compound; space group; case; theory; remark; result
ordered BiSeI0.5Br0.5; #6; [001] axis strained uniaxially by +1.6%; DFT (LDA); without LO-TO splitting; highest zone-center phonon 179 cm⁻¹
Co1 P1 Rh1; #129; -; SOGGA; -; formation energy -0.77 eV per atom
Ag2 Cd1 Ge1 S1 Se1 Te2; #8; -; DFT-PBEsol; -; formation energy -0.18 eV per atom
Zn2HgSe2Te; Cm; -; SOGGA; -; lowest optical phonon at the zone centre (negative if imaginary) 18.91 cm⁻¹
ZrTaC; R3m; -; DFT-PBEsol; -; "density of states within about 0.2 eV of the Fermi level 0.628 states/eV per atom; mean Fermi velocity 4.067 10⁵ m/s; shear modulus (Hill average) 50.68 GPa; Young's modulus (Hill average) 139.3 GPa; elastic constant C11 329.2 GPa; elastic constant C12 113.4 GPa"
Hf1 Se2 Sn1 Te2; #6; -; r2SCAN+D3(BJ); -; computed band gap 0.00 eV
Au1 La1 S1 Te1; #166; -; DFT (LDA); -; density of states within about 0.2 eV of the Fermi level 0.029 states/eV per atom
Be1 Bi2 Cs4; #166; -; PET-OMat-S (machine-learned potential); -; volume 54.5 Å³ per atom